Computed values

Within G0W0 from r²SCAN + r²SCAN+rVV10 relaxation energies, a La_B center in hexagonal BN (remark: the carriers may be the host's own; less sure for a partly filled d or f shell; the host's gap may be too narrow; not converged with the cell's size; not checked against measurements) is found to have a donor level (+/0) above E_v of 1.13 eV and an acceptor level (0/−) above E_v of 5.57 eV.